Calculated properties

According to r2SCAN, the fcc Cu(111)/Cu(111) interface with 7.5 × 10¹⁴ N atoms/cm² between the two sides (bottom to top, close-packed rows parallel, leads twinned) (remark: this method missed its lab check; an idealized interface; the parted faces rebuild; a lower structure may exist) has a work of separation (at the weakest cut) of 2.31 J/m².

According to HSE06 on r2SCAN geometries, an H atom (neighbours Zn at 1.78 Å (which has 4 O), Zn at 1.81 Å (3 O), Zn at 1.98 Å (4 O); nearest O at 2.46 and 2.54 Å) at interstitial H (charge 0; as H on metal; nearest metals Zn at 1.8 Å, Zn at 1.8 Å, Zn at 2.0 Å, Zn at 2.6 Å and Ga at 2.8 Å) in amorphous ternary oxide containing gallium and zinc in a mole ratio of 1 to 2 (remark: a learned potential made the glass; the structure isn't a minimum in HSE06; this form is never the stable one in HSE06) has an isotropic ¹H hyperfine coupling of 709 MHz, a principal ¹H hyperfine value (smallest in size) of 707 MHz, a principal ¹H hyperfine value (middle in size) of 708 MHz and a principal ¹H hyperfine value (largest in size) of 711 MHz.

According to HSE06 (partly with r2SCAN force constants) + T-matrix and Boltzmann transport, Ca on Ga's site in zinc-blende GaAs (space group F-43m) (charge -1, no free-carrier scattering, 1e20 defects/cm³) (remark: the same calculation in r2SCAN missed its lab check on dopants that give free carriers; from a small supercell, whose images affect the defect strongly) has a lattice thermal conductivity at 300 K (with only the defect's mass change) of 42.7 W/(m K).

At the transition-state theory on optB88-vdW//r2SCAN+rVV10 level, MoO2Cl2 adsorbed on a full inhibitor layer of trimethoxy(phenyl)silane (bound by SiPh(OMe)3 + H* → SiC8H11O2* + CH4O; 2.1 per nm²) on amorphous SiO2 with 4.1×10¹⁴ OH/cm² (cell footprint 1.45 nm², gas pressure set to 10 Pa) (remark: not checked against measurements; one patch of a glass that a learned potential made; the slab has a lower form; with estimated vibrations) shows a log10 of the equilibrium fractional coverage by the intact molecule, ignoring reactions (400 °C) of -8.9.

At the r2SCAN level, the 108 O atoms in amorphous Ga2O3 (defect-free, quenched sample 3) (remark: not checked against measurements; a learned potential made the glass) shows a standard deviation over atoms of the initial-state O 1s shift of 0.35 eV, a lowest initial-state O 1s binding-energy shift (relative to their mean) of -0.97 eV and a highest initial-state O 1s binding-energy shift (relative to their mean) of 0.91 eV.

According to ωB97M-V/SMD//B3LYP-D4 with no outer waters, the reaction [Zr(OH)4(H2O)2] + HNO2 ⇌ [Zr(NO2)(OH)3(H2O)2] + H2O in aqueous solution (ligand, in any protonation state: nitrite) (remark: not checked against measurements, and ωB97M-V/SMD's mean absolute error on binding constants is 8.1 log units) has a log10 of the equilibrium constant at 25 °C of 4.0 and a standard Gibbs energy of reaction at 25 °C of -22.8 kJ/mol.

According to ωB97M-V/SMD//B3LYP-D4 with no outer waters, [HfF5(OH)]²⁻(aq) (singlet with an octahedral ligand arrangement) has a lowest Wiberg bond order from Hf to F of 0.56, a highest Wiberg bond order from Hf to F of 0.59 and a Wiberg bond order from Hf to hydroxide of 0.69.

According to ωB97M(2)//PBE0-D3(BJ), the gas-phase reaction InH2(SiMe3) → InH + SiHMe3 (remark: not checked against measurements) has an activation enthalpy at 298 K (one step) of 127.2 kJ/mol.

According to r2SCAN+rVV10, wurtzite Al0.67Sc0.33N with 16.7% B on the cation sublattice ((0001) monodomain film, in-plane biaxial strain +1%, a single quasi-random Al24Sc16B8N48 configuration) (remark: not checked against measurements) has an elastic constant C11 of 266 GPa, an elastic constant C12 of 137 GPa, an elastic constant C13 of 118 GPa, an elastic constant C33 of 185 GPa and an elastic constant C44 of 100 GPa.

At the LDA level, NaCl-type MgO with 2 Be substituted for Mg per 16 formula units (one quasi-random supercell, (111)-oriented film, -1% epitaxial strain, P1 symmetry) (remark: not checked against measurements) shows a strain energy relative to the stress-free cell of 4.1 meV per formula unit and a mean in-plane stress (positive if tensile) of -3.8 GPa.

At the r2SCAN-D4/SMD//B3LYP-D4 level, the Si-N cleavage reaction in the SiN_x wet etch by aqueous H3PO4 (model cluster Si(NHSiH3)3-NH2) (microsolvated by 3 extra waters, 1 mol/L etchant, associative route) (remark: this method missed its lab check; ωB97M-V's Si-N barriers are far below those from measured etch rates) shows a Gibbs energy barrier at 25 °C (largest rise from the reactants or any minimum reached first) of 26.9 kJ/mol and a log10 of the Eyring rate per bond in s⁻¹ (25 °C, 1 mol/L of etchant) of 8.1.

According to HSE06-D3(BJ)//r2SCAN+rVV10, the reaction Cl* + SiH3Cl → H* + SiH2Cl2 on 2×1-reconstructed Si(100) with both atoms of each dimer terminated by one Cl apiece (slab cell with a surface area of 1.18 nm²) (remark: not checked against measurements) has a reaction energy (from the separated reactants to the adsorbed products) of -0.39 eV, a reaction energy (from the separated reactants to the separated products) of -0.04 eV and a desorption energy of the gaseous product of 0.35 eV.

According to HSE06, a substitutional N impurity at the O site next to a substitutional Al impurity at the Ga site in IGZO (space group P2/m) (cation-ordered cell, minimum-energy defect configuration for every charge state) (remark: the pair may not be bound; the supercell may bias an open shell's anisotropy; not checked against measurements) has a slope of the formation energy with tensile biaxial strain in the (001) plane (charge 0) of 12 meV/% and a slope of the formation energy with tensile strain under uniaxial stress along [100] (charge 0) of 8 meV/%.

At the ωB97X-D3(BJ) level, gaseous CF3CHF⁺ (singlet, cation of: 1,2,2,2-tetrafluoroethyl radical) shows a zero-point energy of 0.898 eV, a lowest harmonic wavenumber of 38 cm-1 and a highest harmonic wavenumber of 3123 cm-1.

According to r2SCAN, regular gallium-oxygen bond near the interface of amorphous HfO2 on amorphous InGa3Zn2O8 (1.6 Å into the amorphous InGa3Zn2O8 from interface 2, total charge 0, reaction: Ga-O + H2O → Ga-OH + H-O) (remark: one path at one site in one model; only H's modes are counted, with one too many at the saddle; not checked against measurements) has a zero-point correction to the forward barrier (with hydrogen) of 0.010 eV, a zero-point correction to the forward barrier (with deuterium) of 0.007 eV, a zero-point correction to the reverse barrier (with hydrogen) of 0.047 eV, a zero-point correction to the reverse barrier (with deuterium) of 0.033 eV, a zero-point correction to the reaction energy (with hydrogen) of -0.037 eV and a zero-point correction to the reaction energy (with deuterium) of -0.026 eV.

At the r2SCAN level, wurtzite GaN with Mg on 16.7% of the cation sites and Ta on 8.33% of the cation sites (stress-free, one quasi-random Ga36Mg8Ta4N48 cell) (remark: the same calculation in r2SCAN+rVV10 missed its lab check) shows an optical permittivity perpendicular to c of 5.47 and an optical permittivity along c of 5.63.